Computed values

Task: estimate the binary-encounter-Bethe (BEB) theory on G0W0 levels//ωB97X-D3(BJ) result for gaseous TiCp2Me2 (name: bis(cyclopentadienyl)dimethyltitanium) (remark: not checked against measurements).
Answer: total EI cross section (10 eV) 1.13 Å², total EI cross section (12 eV) 3.05 Å², total EI cross section (15 eV) 7.19 Å², total EI cross section (20 eV) 14.9 Å², total EI cross section (30 eV) 25.9 Å² and total EI cross section (50 eV) 34.3 Å²